{"formula": "monoclinic zirconium(IV) oxide", "sg": "P21/c, no. 14", "case": "niobium substitutional on zirconium adjacent to a strontium substitutional on zirconium (Nb_Zr–Sr_Zr), charge -2, spin 1/2, about C1 symmetry, nucleus: O with 1 Zr at 1.99 Å, 1 Nb at 2.01 Å and 1 Sr at 2.44 Å, 2.01 Å from the atom with the most spin", "xc": "r2SCAN on HSE06 geometries", "remark": "the sign means little, as η is near 1", "quadrupolar coupling constant χ of oxygen-17 [MHz]": 1.84}
{"formula": "alpha-aluminum(III) oxide", "case": "ruthenium interstitial defect (Ru_i), charge +3, spin 1/2, about C1 symmetry, nucleus: O with 4 Al at 1.88 to 2.17 Å and 1 Ru at 2.05 Å, 2.05 Å from the atom with the most spin", "xc": "r2SCAN on HSE06 geometries", "quadrupolar coupling constant χ of oxygen-17 [MHz]": -2.97, "spin-up minus spin-down electron count in the atom's Voronoi cell [electrons]": 0.032}